Computed values

DFT-PBE predicts that tetragonal niobia (Nb$_{2}$O$_{5}$) in I4/mmm, no. 139 (remark: doubtful: it includes the strain energy of another functional's geometry) has a formation energy of -2.6 eV per atom. Experiment gives Nb2O5 (monoclinic) a formation enthalpy of -1897 kJ/mol, or -2.809 eV/atom (298 K).
r²SCAN+D3(BJ) gives orthorhombic AlAsBN in Pmc2$_{1}$, no. 26 (remark: doubtful: it includes the strain energy of another functional's geometry) a formation energy of -0.5 eV per atom.